MgZrN2(101) (I41/amd), outermost layer MgN, subsurface ZrN, from the bulk band edges
functional: r2SCAN
ionization energy: 4.24 eV

Bi2Te2O7 (C2/m), (010) surface, ending in Bi over 2 O, from the bulk band edges
functional: HSE06
ionization energy: 5.70 eV

Y3SbO7 (Cmcm), (110) surface, ending in half a plane of O over 2 O and Y, from the bulk band edges
functional: HSE06
ionization energy: 6.96 eV

Sc2IrO6(110) (P42/mnm), outermost layer O, subsurface 2 O, from the bulk band edges
functional: HSE06
ionization energy: 8.02 eV

Ba3SrTi4O12(100) (I4mm), outermost layer half a layer of Ti4O8, subsurface Ba3SrO4, from the bulk band edges
functional: HSE06
ionization energy: 6.52 eV

TeO3 (Pnna), (100) surface, ending in 2 O over O, from the bulk band edges
functional: r2SCAN
ionization energy: 10.19 eV

Y2ScCrS6 (P21/c), (111) surface, ending in S over 3 S, from the bulk band edges
functional: HSE06
ionization energy: 6.65 eV

Zn2OS(001) (I-42d), outermost layer half a layer of Zn, subsurface OS, from the bulk band edges
functional: HSE06
ionization energy: 6.17 eV

Cs3(B12H12)Cl(10-11) (R-3m), outermost layer half a layer of Cs2Cl, subsurface H, from the bulk band edges
functional: HSE06
ionization energy: 6.26 eV

C4H20MnN4O18V6(01-1) (P-1), outermost layer H (out of O2H2), subsurface half a layer of H, COH (out of C2OH2), half a layer of H, 2 N, CH (out of C2OH2), half a layer of H, VO2, H, O2H (out of O2H2) and O, from the bulk band edges
functional: r²SCAN+U+rVV10
ionization energy: 5.63 eV

barium trisulfide (BaS3) (P21212), (111) slab, outermost layer S, subsurface BaS, from the bulk band edges
functional: HSE06
ionization energy: 5.05 eV

AgHg2BS4(010) (Pmn21), outermost layer 2 S, subsurface 2 Hg, from the bulk band edges
functional: HSE06
ionization energy: 6.38 eV